DFT results

formula & symmetry & case & method & remark & surface energy γ [J/m²] \\
\hline
Cs4SrSn3Se9 & R3 & (21-31) surface & r2SCAN+rVV10 & - & 0.42 \\
tetragonal HgTl3Br5 & No. 140 & (111) surface plane & r²SCAN & - & 0.12 \\
orthorhombic Ga2AuTm & No. 63 & (021) surface plane & r²SCAN & - & 1.14 \\
orthorhombic Zr5Ge4 & No. 62 & (120) surface plane & r²SCAN & - & 1.77 \\
tetragonal IrLaGe3 & No. 107 & (101) surface plane & r²SCAN & - & 1.18 \\
monoclinic TiHf2O6 & No. 14 & (11-1) surface plane & r2SCAN+rVV10 & - & 1.65 \\
monoclinic Pt4Mg7Ca3 & No. 12 & (40-1) surface plane & r²SCAN & - & 0.89 \\
triclinic ordered Hf0.125Ti0.875O2 & No. 1 & (11-1) surface plane & r²SCAN & - & 1.16 \\
rhombohedral RhFe7Se16 & No. 148 & (20-25) surface plane, spin polarisation off & r²SCAN & - & 1.07 \\
orthorhombic Bi2Sc3S & No. 71 & (010) surface plane & GGA-PBEsol & - & 0.49 \\
orthorhombic Ge4S9 & No. 29 & (102) surface plane & r2SCAN+rVV10 & may be polar & 0.36 \\
triclinic ScNi4Bi3O12 & No. 1 & (010) surface plane & r2SCAN+U+rVV10 & - & 1.08 \\